DFT results

Calculations on Mg on W's site in amorphous W4N (mean over sites) with DFT-r2SCAN (remark: a learned potential made the glass) yield a Bader effective charge of Mg, positive for electron loss of 1.58 e, a volume enclosed by the zero-flux surfaces around Mg of 4.9 Å^3, a Mg magnetic moment of 0 μ_B and a separation of the magnesium atom from its closest neighbor of 2.37 Å.

Calculations on La on Al's site next to Mg on Al's site in α-Al2O3 in R-3c (charge -1, atom: Mg with 6 O at 1.91 to 2.14 Å, part of the defect) with DFT-r2SCAN yield a Mg Bader charge q (ground state) of 1.66 e.

With DFT-r2SCAN, we obtain for a pair made of substitutional Mg on the Si site and substitutional Ti on the Si site in 4H-silicon carbide (4H polytype, charge -2, on the Si site with 4 C at 1.88 to 1.89 Å, atom: Mg with 4 C at 2.08 to 2.09 Å, part of the defect) a Mg Bader charge q (ground state) of 1.56 e.

With DFT-r2SCAN, we obtain for B on Mg's site next to N on O's site in MgO in Fm-3m (charge -2, atom: Mg with 5 O at 2.06 to 2.15 Å, 1 N at 2.17 Å and 1 B at 2.51 Å, 2.2 Å from the defect) a Mg Bader charge q (ground state) of 1.66 e and a Mg Bader charge variation ΔQ with respect to the perfect lattice of -0.01 e.